First-principles data

In$_2$Te$_3$ in R$\bar{3}$m, 2D sheet, 1 layer by vdW-DF-cx -> workfunction 5.4 eV
Fe$_2$CoPd in P4/mmm by EAM (force field) -> volume 12 Å3/atom
CoAl2 in P-3m1 by PBE -> unit-cell edge length a 2.749 angstrom, lattice parameter c 12.96 angstrom
BaScAlB$_2$O$_7$ in R3 by MACE-MPA-0 (machine-learned potential) -> polycrystalline transverse sound velocity 2.466 km s⁻¹, θ$_D$ from elastic constants 325.8 K
HfPtS4 in P2/m by HSE06@PBE (remark: doubtful: the cell's symmetry or starting geometry may have kept it from a lower structure) -> calculated band gap 1.4 eV
RhIr$_3$O$_8$ in Cmmm, iridium-site bismuth (site 2 of 2), 1 in 6 by PBEsol -> unit-cell edge length a 6.437 angstrom, cell parameter along the b axis 6.433 angstrom, lattice parameter c 6.379 angstrom, average distance from the dopant site to its 6 nearest neighbors 2.140 angstrom, ΔV/V (per-atom volumes) 4.568 %
2H delafossite GaCuO$_2$, (10$\bar{1}$0) facet, 13.1 Å film by r²SCAN+D3(BJ)-ATM -> ionization potential 5.0 eV
InGaAlP$_3$ in P3m1, (11$\bar{2}$0) facet, 8.0 Å film by PBE -> electron affinity 4.0 eV